{"compound": "NiPtCoMn", "space_group": "Pmm2", "system": "-0.5% isotropic strain within the (100) plane", "method": "TPSS", "density of states within about 0.2 eV of the Fermi level [states/eV per atom]": 0.885, "mean Fermi velocity [10⁵ m/s]": 2.773, "spin polarisation near the Fermi level [%]": -24.82, "largest spin moment on one atom [μB]": 3.289}
{"compound": "ScLu3S4", "space_group": "Pm-3m", "method": "DFT-LDA", "remark": "doubtful", "density of states within about 0.2 eV of the Fermi level [states/eV per atom]": 0.430}
{"compound": "Pd4GeSi", "space_group": "P-6m2", "system": "on the lattice of Ru4GeSi", "method": "r2SCAN+rVV10", "density of states within about 0.2 eV of the Fermi level [states/eV per atom]": 0.401}
{"compound": "RuCoNiSi6", "space_group": "Imm2", "system": "at 16 GPa", "method": "MS2", "density of states within about 0.2 eV of the Fermi level [states/eV per atom]": 0.289}
{"compound": "AlGaNAs", "space_group": "P3m1", "system": "(0001) plane strained biaxially by -2.4%, remaining dimensions unchanged", "method": "DFT-LDA", "density of states within about 0.2 eV of the Fermi level [states/eV per atom]": 0.155}
{"compound": "SnMg3O4", "space_group": "Pm-3m", "method": "LAK", "density of states within about 0.2 eV of the Fermi level [states/eV per atom]": 0.051}
{"compound": "Au2SrAs2", "space_group": "P4/nmm", "method": "SCAN", "density of states within about 0.2 eV of the Fermi level [states/eV per atom]": 0.376}
{"compound": "MoTiN2", "space_group": "R-3m", "system": "under 3 GPa", "method": "DFT (PBE)", "density of states within about 0.2 eV of the Fermi level [states/eV per atom]": 0.551, "mean Fermi velocity [10⁵ m/s]": 5.340}
{"compound": "rock-salt ZrC", "method": "rVV10", "density of states within about 0.2 eV of the Fermi level [states/eV per atom]": 0.155, "mean Fermi velocity [10⁵ m/s]": 5.540, "shear modulus (Hill average) [GPa]": 157.6, "Young's modulus (Hill average) [GPa]": 380.3, "elastic constant C11 [GPa]": 445.4, "elastic constant C12 [GPa]": 101.5, "observed": "shear modulus 170 GPa (cubic, 293 K, polycrystal average from single-crystal data), Young's modulus 400 GPa (B1), C11 470 GPa (rock salt (B1)), C12 98.7 GPa (cubic, single crystal, 298 K)"}
{"compound": "W4MoN5", "space_group": "P-6m2", "method": "r2SCAN meta-GGA", "density of states within about 0.2 eV of the Fermi level [states/eV per atom]": 0.540}
{"compound": "FeAl3", "space_group": "Pm-3m", "system": "(110) plane strained biaxially by -3.6%, remaining dimensions unchanged", "method": "rev-vdW-DF2", "remark": "doubtful", "density of states within about 0.2 eV of the Fermi level [states/eV per atom]": 0.663, "mean Fermi velocity [10⁵ m/s]": 3.918, "energy relative to the unstrained cell [meV/atom]": 38.20, "mean in-plane stress, positive in tension [GPa]": -13.60}
{"compound": "Cu2Mn2AsPb", "space_group": "P4mm", "method": "PW91", "density of states within about 0.2 eV of the Fermi level [states/eV per atom]": 0.421, "spin polarisation near the Fermi level [%]": -28.74, "largest spin moment on one atom [μB]": 3.836}
{"compound": "AgCuSnSe3", "space_group": "Cm", "system": "+0.75% uniaxial strain along [100]", "method": "PBE+D3", "density of states within about 0.2 eV of the Fermi level [states/eV per atom]": 0.104, "energy relative to the unstrained cell [meV/atom]": 0.264, "uniaxial stress, positive in tension [GPa]": 0.453}
{"compound": "NiCrF4", "space_group": "Cmmm", "method": "LAK", "remark": "not the ground state", "density of states within about 0.2 eV of the Fermi level [states/eV per atom]": 0.757, "spin polarisation near the Fermi level [%]": -72.28, "largest spin moment on one atom [μB]": 2.286}
{"compound": "Zn2SrSb2", "space_group": "P-3m1", "method": "r2SCAN meta-GGA", "density of states within about 0.2 eV of the Fermi level [states/eV per atom]": 0.017}
{"compound": "Ti3VB4", "space_group": "Pm", "method": "r2SCAN meta-GGA", "density of states within about 0.2 eV of the Fermi level [states/eV per atom]": 0.454}
{"compound": "Cu2In", "space_group": "P6/mmm", "system": "fixed LaCu2 cell", "method": "DFT (PBEsol)", "density of states within about 0.2 eV of the Fermi level [states/eV per atom]": 0.406, "mean Fermi velocity [10⁵ m/s]": 9.537, "Drude plasma energy (mean over directions) [eV]": 7.830, "Drude plasma energy (in the basal plane) [eV]": 7.811, "Drude plasma energy (along c) [eV]": 7.867, "resistivity times mean free path, ρλ (mean over directions) [10⁻¹⁶ Ω m²]": 8.615}
{"compound": "Nb2Zr2HfN5", "space_group": "R3m", "method": "r2SCAN meta-GGA", "density of states within about 0.2 eV of the Fermi level [states/eV per atom]": 0.356}
{"compound": "Pt2CuAl5", "space_group": "Pm", "system": "-1.5% biaxial strain in the (010) plane", "method": "r2SCAN meta-GGA", "density of states within about 0.2 eV of the Fermi level [states/eV per atom]": 0.270, "energy relative to the unstrained cell [meV/atom]": 1.233, "mean in-plane stress, positive in tension [GPa]": -1.334}
{"compound": "VZrN2", "space_group": "R-3m", "system": "fixed ZrTiN2 cell", "method": "r2SCAN meta-GGA", "density of states within about 0.2 eV of the Fermi level [states/eV per atom]": 0.513, "mean Fermi velocity [10⁵ m/s]": 4.399}
{"compound": "rock-salt HfN", "space_group": "Fm-3m", "method": "SCAN", "density of states within about 0.2 eV of the Fermi level [states/eV per atom]": 0.294, "mean Fermi velocity [10⁵ m/s]": 11.24}
{"compound": "SrSbP", "space_group": "P4/nmm", "system": "+2.4% biaxial strain in the (001) plane, other dimensions held", "method": "r2SCAN meta-GGA", "remark": "doubtful: the k-mesh, or the interpolation on it, may be too coarse", "density of states within about 0.2 eV of the Fermi level [states/eV per atom]": 0.106}
{"compound": "hcp Cd", "method": "DFT (PBE)", "density of states within about 0.2 eV of the Fermi level [states/eV per atom]": 0.257, "mean Fermi velocity [10⁵ m/s]": 13.06}
{"compound": "NbHfCN", "space_group": "P3m1", "method": "DFT (PBE)", "density of states within about 0.2 eV of the Fermi level [states/eV per atom]": 0.175, "mean Fermi velocity [10⁵ m/s]": 4.659, "Drude plasma energy (mean over directions) [eV]": 3.179, "Drude plasma energy (in the basal plane) [eV]": 2.639, "Drude plasma energy (along c) [eV]": 4.048, "resistivity times mean free path, ρλ (mean over directions) [10⁻¹⁶ Ω m²]": 27.98}
{"compound": "Cu3AsSe3S", "space_group": "R3m", "system": "on the lattice of Cu3TaSe3S", "method": "revPBE", "density of states within about 0.2 eV of the Fermi level [states/eV per atom]": 0.648}
{"compound": "WHfS4", "space_group": "P-4m2", "method": "DFT (PBE)", "density of states within about 0.2 eV of the Fermi level [states/eV per atom]": 0.754}
{"compound": "Al4NPSb2", "space_group": "R3m", "system": "under 1 GPa", "method": "r2SCAN+SOC", "density of states within about 0.2 eV of the Fermi level [states/eV per atom]": 0.091}
{"compound": "ZrZnO3", "space_group": "Pm-3m", "system": "under 6 GPa", "method": "DFT (PBEsol)", "remark": "doubtful", "density of states within about 0.2 eV of the Fermi level [states/eV per atom]": 0.224}
{"compound": "TaTiSiGe", "space_group": "Pmmn", "method": "revPBE", "density of states within about 0.2 eV of the Fermi level [states/eV per atom]": 0.459}
{"compound": "fluorite-type Al2Pt", "space_group": "Fm-3m", "method": "DFT (PBE)", "density of states within about 0.2 eV of the Fermi level [states/eV per atom]": 0.396, "mean Fermi velocity [10⁵ m/s]": 9.988, "shear modulus (Hill average) [GPa]": 38.16, "Young's modulus (Hill average) [GPa]": 104.2, "elastic constant C11 [GPa]": 171.1, "elastic constant C12 [GPa]": 108.4}
{"compound": "CsCl-type SiRu", "space_group": "Pm-3m", "system": "fixed AlRu cell", "method": "LDA (VWN)", "remark": "doubtful", "density of states within about 0.2 eV of the Fermi level [states/eV per atom]": 0.126}
{"compound": "MoZrN2", "space_group": "P-6m2", "system": "(10-10) plane strained biaxially by +2%, remaining dimensions unchanged", "method": "r2SCAN meta-GGA", "density of states within about 0.2 eV of the Fermi level [states/eV per atom]": 0.303, "energy relative to the unstrained cell [meV/atom]": 16.72, "mean in-plane stress, positive in tension [GPa]": 12.08}